Ba2TaAs3 in Cmcm, neutral interstitial copper atom (Cu_i), 24-atom simulation cell, with respect to the elemental phases | r2SCAN | E_f 1.33 eV